First-principles data

rev-vdW-DF2 run on the reaction H2* → 2 H* on Ir(111) precovered with 2.5 (MeCp) per nm², 1.61 nm² cell (remark: not checked against measurements) finished: reaction energy (each species adsorbed separately) = -0.81 eV
optB88-vdW//rev-vdW-DF2 run on reaction Ti(N(CH3)2)(Cp)* → Ti(Cp)* + N(CH3)2* on Si/Ti-terminated C54-TiSi2(131) (axes a < b < c) (remark: this method puts whole depositions too far uphill) finished: reaction energy (each species adsorbed separately) = 0.87 eV
optB88-vdW//rev-vdW-DF2 run on dissociation step *CHCHCH → *C₂H₂ + *CH on the (100) facet of TiN terminated by both N and Ti (remark: not checked against measurements) finished: reaction energy (each species adsorbed separately) = 1.67 eV
rev-vdW-DF2//r2SCAN+rVV10 run on dried non-crystalline SiO₂ featuring exposed, strained Si sites and free OH groups at an areal density of 1.4 nm⁻², reaction [C6H6N]* + Ru(tmm)(CO)3 → [C6H6N]Ru(tmm)(CO)2* + CO (Ru(tmm)(CO)3 = tricarbonyl(trimethylenemethane)ruthenium) at a full inhibitor layer of aniline (bound by aniline → C6H6N* + H*; 1.4 per nm²), less one molecule per cell,, 1.45 nm² periodic slab model (remark: not checked against measurements; one patch of a glass that a learned potential made; the separated products may be too high; the slab has a lower form) finished: reaction energy (from the separated reactants to the separated products) = 1.58 eV
optB88-vdW//rev-vdW-DF2 run on surface reaction HCOOH(ads) + O(ads) → HCOO(ads) + OH(ads) on Ru(0001) (remark: not checked against measurements) finished: reaction energy (each species adsorbed separately) = -0.36 eV
optB88-vdW//rev-vdW-DF2 run on surface reaction CH₂NH_ads → CHNH_ads + H_ads on NiSi(111), Ni/Si termination (remark: not checked against measurements) finished: reaction energy (each species adsorbed separately) = 0.11 eV
RPBE//rev-vdW-DF2 run on Al–F bond cleavage in adsorbed AlF on Mo(111), leaving Al* and F* (remark: this method puts whole depositions too far uphill) finished: reaction energy (each species adsorbed separately) = 0.05 eV
optB88-vdW//rev-vdW-DF2 run on RhO(CH₂CHCHCH₂)* → Rh(CH₂CHCHCH₂)* + O* on Rh(211) (remark: this method puts whole depositions too far uphill) finished: reaction energy (each species adsorbed separately) = -0.27 eV
RPBE//r2SCAN+rVV10 run on Si0.5Ge0.5(100)-(2×1), with one F on each dimer atom, etch step (*Ge)2(*GeF)SiF + F2(g) → (*Ge)2SiF2 + *GeF2 (F2 breaking the Si-Ge dimer bond), at a site where one Si atom starts bonded to F at 1.59, Ge at 2.38, Ge at 2.39, Ge at 2.46 Å, 1.22 nm² cell (remark: not checked against measurements; one random arrangement of the alloy) finished: reaction energy (from the separated reactants to the product) = -6.51 eV
RPBE//rev-vdW-DF2 run on the reaction CoCp2* → Co(Cp)* + (Cp)* on Al/Co-terminated CoAl(110) (remark: this method puts whole depositions too far uphill; the program warned about an electronic state; may include the slab's own magnetism) finished: reaction energy (each species adsorbed separately) = -1.29 eV
optB88-vdW//rev-vdW-DF2 run on (CH₃)₃CNH* → (CH₃)₃CN* + H* on W(110) (remark: not checked against measurements) finished: reaction energy (each species adsorbed separately) = -1.21 eV
rev-vdW-DF2 run on the reaction SiF4* → SiF3* + F* on Si-terminated tetragonal MoSi2(112) precovered with 7.3 Si per nm², 1.24 nm² cell (remark: not checked against measurements; the surface itself rearranges; the layer rearranges into a lower form than its reference; the search may have missed a lower arrangement of the layer) finished: reaction energy (each species adsorbed separately) = -0.61 eV